Simulation summary

When PdPt2Zn4 (I4/mmm, no. 139) is calculated with r2SCAN+SOC, the D(E) averaged from about 0.4 eV below to about 0.4 eV above E_F is 0.267 states/eV per atom.
When Cu substituting for Ag in MgIrAgIn (F-43m) (1 in 8) is calculated with r2SCAN meta-GGA, the D(E) averaged from about 0.4 eV below to about 0.4 eV above E_F is 0.369 states/eV per atom.
When neutral interstitial oxygen (O_i) in MnO8Sb2Sn (Cmmm, no. 65) (24-atom simulation cell) is calculated with DFT (PBEsol) (remark: not the ground state), the D(E) averaged from about 0.4 eV below to about 0.4 eV above E_F is 0.167 states/eV per atom, the spin polarisation of the electronic states near the Fermi level is 62.10 %, the total spin moment m_s of the cell is 9.362 Bohr magnetons and the largest local magnetic moment (spin contribution) is 3.836 Bohr magnetons.
We ran AM05 on a neutral germanium monovacancy (V_Ge) (4-fold site) in AlGe3Sr2Zn4 (P-4m2, no. 115) (30-atom simulation cell) and found that its D(E) averaged from about 0.4 eV below to about 0.4 eV above E_F is 0.256 states/eV per atom.
When AgCo6Cu (C2/m, no. 12) is calculated with r2SCAN meta-GGA, the D(E) averaged from about 0.4 eV below to about 0.4 eV above E_F is 0.818 states/eV per atom, the spin polarisation of the electronic states near the Fermi level is -69.70 % and the largest local magnetic moment (spin contribution) is 1.935 Bohr magnetons.
We ran r2SCAN meta-GGA on a neutral Ta-on-Mo antisite in Ta7Mo (P2/m) (32-atom cell) and found that its D(E) averaged from about 0.4 eV below to about 0.4 eV above E_F is 1.173 states/eV per atom.
When a neutral Ag vacancy (next to 5 Ag, 5 Al and 2 Y) in YAg7Al5 (C2) (26-atom cell) is calculated with r2SCAN meta-GGA, the D(E) averaged from about 0.4 eV below to about 0.4 eV above E_F is 0.310 states/eV per atom.
When a neutral C interstitial in TaIrSi (Pnma) (24-atom cell) is calculated with r2SCAN meta-GGA, the D(E) averaged from about 0.4 eV below to about 0.4 eV above E_F is 0.308 states/eV per atom.
When a platinum atom occupying a silver lattice site (Pt_Ag) (site 4 of 5) in Ag5Al7 (Pm, no. 6) (1 in every 10 substituted) is calculated with r2SCAN+SOC, the D(E) averaged from about 0.4 eV below to about 0.4 eV above E_F is 0.298 states/eV per atom.
We ran DFT-LDA on B1 AsIn (remark: doubtful) and found that its D(E) averaged from about 0.4 eV below to about 0.4 eV above E_F is 0.558 states/eV per atom.
We ran r2SCAN meta-GGA on a bismuth atom occupying a copper lattice site (Bi_Cu) in Cu2O3Sr (Cmmm, no. 65) (1 in every 12 substituted) and found that its D(E) averaged from about 0.4 eV below to about 0.4 eV above E_F is 0.289 states/eV per atom.
When a neutral arsenic monovacancy (V_As) in As2Ni4Y (P42/mnm, no. 136) (28-atom simulation cell) is calculated with DFT (PBEsol), the D(E) averaged from about 0.4 eV below to about 0.4 eV above E_F is 0.811 states/eV per atom.